Calculated properties

gaseous IrO4, name: iridium tetroxide / G0W0@ωB97X-D3(BJ)//ωB97X-D3(BJ) (remark: not checked against measurements) / ionization energy of occupied level 7, counted from the highest, degenerate levels grouped 15.2 eV / ionization energy of occupied level 8, counted from the highest, degenerate levels grouped 17.3 eV / ionization energy of occupied level 9, counted from the highest, degenerate levels grouped 17.7 eV / ionization energy of occupied level 10, counted from the highest, degenerate levels grouped 18.0 eV / ionization energy of occupied level 11, counted from the highest, degenerate levels grouped 18.2 eV / ionization energy of occupied level 12, counted from the highest, degenerate levels grouped 30.6 eV
gaseous OsO2, name: osmium dioxide / G0W0@ωB97X-D3(BJ)//ωB97X-D3(BJ) (remark: not checked against measurements) / ionization energy of occupied level 7, counted from the highest, degenerate levels grouped 12.9 eV / ionization energy of occupied level 8, counted from the highest, degenerate levels grouped 13.4 eV / ionization energy of occupied level 9, counted from the highest, degenerate levels grouped 13.9 eV / ionization energy of occupied level 10, counted from the highest, degenerate levels grouped 14.8 eV / ionization energy of occupied level 11, counted from the highest, degenerate levels grouped 15.2 eV / ionization energy of occupied level 12, counted from the highest, degenerate levels grouped 15.3 eV